First-principles data

When Ti3Sr2BaO9 (space group P-3m1) (+0.8% isotropic strain within the (0001) plane) is calculated with r²SCAN, the conduction-band effective mass is 0.64 m₀.
When ordered W0.75Mo0.25O3 (space group Pmm2) (+0.5% isotropic strain within the (010) plane) is calculated with GGA-PBEsol (remark: doubtful), the conduction-band effective mass is 0.23 m₀.
We ran HSE12 on KAgO2 (space group Pmmm) and found that its conduction-band effective mass is 0.73 m₀.
When Mg3TeSe2 (space group Immm) (-2% isotropic strain within the (010) plane) is calculated with WC, the conduction-band effective mass is 0.27 m₀.
When a sheet of BiSbTe3 (+4% uniaxial strain along a shortest lattice vector) is calculated with GGA-PBEsol, the conduction-band effective mass is 0.09 m₀.
We ran BEEF-vdW on SnSeO5 (space group C2/c) (under 6 GPa) and found that its conduction-band effective mass is 0.46 m₀.
We ran WC on ordered MgSe0.125Te0.875 (space group Fmm2) (+0.75% isotropic strain within the (100) plane) and found that its conduction-band effective mass is 0.17 m₀.
We ran r²SCAN on HfHg3Se2Br6 (space group P21/c) and found that its conduction-band effective mass is 0.48 m₀.
We ran r²SCAN on chalcopyrite GaCuTe2 ([100] axis strained uniaxially by -1.5%) and found that its conduction-band effective mass is 0.07 m₀.
When Mg2Zn5S5Se2 (space group R3m) is calculated with GGA-PBEsol, the conduction-band effective mass is 0.16 m₀.
We ran DFT-LDA on PtMg2O4 (space group Cmmm) (remark: doubtful) and found that its conduction-band effective mass is 0.88 m₀.
We ran vdW-DF3-opt2 on alpha-MoTe2 (+1.5% (11-20) biaxial strain, out-of-plane dimension fixed) (remark: doubtful) and found that its conduction-band effective mass is 0.55 m₀.
When Ca2CrVO6 (space group C2/m) is calculated with r²SCAN (remark: doubtful), the conduction-band effective mass is 0.92 m₀.
We ran GGA-PBEsol on Zn7HgS7Se (space group P3m1) (remark: doubtful: the gap is so narrow that the bands may be inverted) and found that its conduction-band effective mass is 0.10 m₀.
When InCs2I5 (space group P4/mmm) is calculated with DFT-LDA, the conduction-band effective mass is 0.30 m₀.
We ran HSE on ordered PbS0.2Te0.8 (space group R-3m) (remark: doubtful) and found that its conduction-band effective mass is 0.15 m₀.